DFT results

crystal & case & theory & remark & result \\
\hline
Si(111), with one F on each top Si atom & etch step (*Si)3SiF + FNO(g) → (*Si)2SiF2 + *Si(NO) (FNO breaking the Si-Si back bond), 1.15 nm² cell & rev-vdW-DF2//r²SCAN+rVV10 & r2SCAN+rVV10 missed its lab check on barriers; a lower path may exist; a structure isn't fully relaxed; its electronic state is in doubt; the path was followed in a higher electronic state & activation barrier (from an intermediate) 0.52 eV \\
OH-terminated α-quartz SiO$_2$(0001) (geminal silanols, 9.7 OH/nm²) & etch step (*O)2SiCl2 + HF(g) → (*O)SiCl2F + *OH (HF breaking the Si-O back bond), supercell cross-section 1.44 nm² & HSE06-D3(BJ)//r²SCAN+rVV10 with a ωB97M-V cluster correction & r2SCAN+rVV10 missed its lab check on barriers & activation barrier (from the adsorbed state) 1.64 eV; transition-state energy (relative to the separated reactants) 1.20 eV; reverse barrier 1.09 eV \\
clean Si$_{0.5}$Ge$_{0.5}$(001)-(2×1) strained to Si (−2.0%) & reaction SiH4(g) → SiH3* + H* (dissociative adsorption; SiH3 goes to the Si atom and H to the Ge atom) at the two atoms of one dimer (bare Si and bare Ge), periodic surface cell, 2.36 nm² & r²SCAN+rVV10 & this method missed its lab check on barriers; one random arrangement of the alloy & activation barrier (from the adsorbed state) 0.49 eV; transition-state energy (relative to the separated reactants) 0.14 eV; reverse barrier 2.03 eV; overall barrier (largest rise from any state to a later one) 0.49 eV \\